Simulation summary

Ruddlesden-Popper Ba2ZrO4 (space group I4/mmm, no. 139), ε_biax = -3% in the (001) plane; r²SCAN; strain normal to the (001) plane: 2.256 %
Y4Au3Li (space group P4/mmm, no. 123), ε_biax = -2.4% in the (001) plane; r²SCAN; strain normal to the (001) plane: 2.335 %
CaPb2SnTe4 (space group P4/mmm), -2.4% biaxial strain in the (001) plane; r²SCAN; strain normal to the (001) plane: 0.342 %
K3VO4 (space group I-42m, no. 121), ε_biax = -1% in the (001) plane; r²SCAN; strain normal to the (001) plane: 1.466 %
RbMgTlF4 (space group I4mm), -1.2% biaxial strain in the (001) plane; r²SCAN; strain normal to the (001) plane: 1.076 %
TiIrRhIn (space group I-4m2, no. 119), ε_biax = +1% in the (001) plane; r²SCAN; strain normal to the (001) plane: -1.036 %
Z phase (TaCrN), ε_biax = +1.5% in the (001) plane; r²SCAN; strain normal to the (001) plane: -0.804 %
HgTe (space group P42/mnm, no. 136), ε_biax = +1.5% in the (001) plane; r²SCAN; strain normal to the (001) plane: -1.294 %
PbSe2 (space group I4/mcm), +0.75% biaxial strain in the (001) plane; r²SCAN; strain normal to the (001) plane: -0.662 %
CaRuO4 (space group I41/a, no. 88), ε_biax = -1% in the (001) plane; HSE06; strain normal to the (001) plane: 0.868 %
MgCd2HgSe4 (space group I-42m), +2.4% biaxial strain in the (001) plane; HSE06; strain normal to the (001) plane: -3.387 %
AgCu2AsTe4 (space group I-42m, no. 121), ε_biax = +0.8% in the (001) plane; r²SCAN; strain normal to the (001) plane: -1.069 %
InGaAl2N4 (space group I-4), +3% biaxial strain in the (001) plane; r²SCAN; strain normal to the (001) plane: -3.634 %
YSc2InN4 (space group P4mm, no. 99), ε_biax = +1.5% in the (001) plane; r²SCAN; strain normal to the (001) plane: -1.073 %
CaZnGa2Al (space group I-4m2, no. 119), ε_biax = +3% in the (001) plane; r²SCAN; strain normal to the (001) plane: -1.305 %
Si5C (space group I-4m2, no. 119), ε_biax = +0.75% in the (001) plane; r²SCAN; strain normal to the (001) plane: -0.513 %